| crystal | space group | method | incompressibility [GPa] |
|---|---|---|---|
| Ir3Zn7 | C2/m | r²SCAN | 175 |